KSnH (space group P21/m), (010) surface, 9.2 Å film by sX-LDA (remark: doubtful: it includes the strain energy of another functional's geometry) -> surface energy per unit area 0.48 J/m²
BiSO₃F (space group #11), (100) face, 9.1 Å slab by HSEsol+SOC (remark: doubtful: it includes the strain energy of another functional's geometry) -> surface energy per unit area 0.12 J/m²